Computed values

crystal	method	length of the Bi-H bond to the dissociating ligand before dissociation [Å]	summed Wiberg-Mayer bond order to the departing ligand	compliance-based force constant of the bond that breaks [N/m]	Q_Bader(L), L = leaving ligand, reactant geometry [e]	electronic bond dissociation energy without fragment relaxation [kJ mol⁻¹]
gas-phase reaction BiHMe2 → BiMe2 + H	PBE0-D3(BJ)	1.794	0.96	190	-0.31	263